{"compound": "amorphous Ge–As–Te–Se (16 at.% Ge, 20 at.% As, 35 at.% Te and 29 at.% Se)", "method": "r2SCAN meta-GGA", "remark": "a learned potential made the glass", "static dielectric constant": 17.927}